Simulation summary

Task: estimate the SCAN result for Tl4CdHgSi2Te8 [#111].
Answer: cell volume per atom 32.1 Å^3/atom